[GGA-PBEsol] individual Sb atom on the (100) surface of Mo (remark: the same calculation in r2SCAN+rVV10 missed its lab check on barriers): lowest hopping diffusion barrier = 1.313 eV